First-principles data

crystal; system; functional; remark; ¹⁷O quadrupole coupling constant (C_Q) [MHz]
InGaZnO4 (amorphous, low density, 5.53 g/cm³); "O atom (bonded to 1 In, 1 Ga and 1 Zn; to 1 In, 2 Ga and 1 Zn without the defect; 3.53 Å from the defect) at an O vacancy holding one H (charge -1; as H on metal; the missing O was bonded to 1 Ga and 2 Zn; nearest metals Ga at 1.6 Å, Zn at 2.4 Å, Zn at 2.8 Å, Zn at 3.3 Å and Ga at 3.3 Å)"; LAK on r²SCAN geometries; "such values missed their lab check; a learned potential made the glass; metals trap two of the electrons, and in HSE06 such forms are almost never as stable as charge +1"; 4.60